{"formula": "FeCo₂B", "sg": "Pnma", "case": "(201) facet", "xc": "r²SCAN", "work function [eV]": 4.69}
{"formula": "YNb₂Al₄", "sg": "I4/mmm", "case": "(301) facet", "xc": "r²SCAN", "work function [eV]": 3.83}
{"formula": "Ti2BC", "sg": "Cmcm", "case": "(111) surface", "xc": "r²SCAN", "work function [eV]": 4.19}
{"formula": "rock salt VH", "case": "(210) facet", "xc": "r²SCAN", "work function [eV]": 3.72}
{"formula": "IrMoO₆", "sg": "P2₁/c", "case": "(103̄) facet", "xc": "r²SCAN", "work function [eV]": 7.18}
{"formula": "Ti₂VAl", "sg": "Cmcm", "case": "(221) facet", "xc": "r²SCAN", "work function [eV]": 4.23}
{"formula": "Zr₃O", "sg": "R3̄c", "case": "(112̄6) facet", "xc": "r²SCAN", "work function [eV]": 3.24}
{"formula": "B2 CoAl", "case": "(110) facet", "xc": "r²SCAN", "work function [eV]": 4.99}
{"formula": "TiCrMnC", "sg": "P4/nmm", "case": "(111) surface", "xc": "r²SCAN", "work function [eV]": 4.16}
{"formula": "Fe₅BeB₂", "sg": "I4/mcm", "case": "(001) facet", "xc": "r²SCAN", "work function [eV]": 4.57}
{"formula": "SrCuO3", "sg": "Pm-3m", "case": "(100) surface", "xc": "r²SCAN", "work function [eV]": 5.82}
{"formula": "ScNi₅", "sg": "P6/mmm", "case": "(112̄1) facet", "xc": "r²SCAN", "work function [eV]": 4.44}
{"formula": "DyPtAu", "sg": "Cmcm", "case": "(130) facet", "xc": "r²SCAN", "work function [eV]": 3.85}
{"formula": "Zr₅C₄Sb", "sg": "P6₃/mmc", "case": "(0001) facet", "xc": "r²SCAN", "work function [eV]": 5.32}
{"formula": "MnRu₂Al₃", "sg": "P3̄m1", "case": "(011̄1) facet", "xc": "r²SCAN", "work function [eV]": 4.27}
{"formula": "Cs₆Ti₇Te₁₄", "sg": "R3̄", "case": "(022̄1) facet", "xc": "r²SCAN", "work function [eV]": 3.11}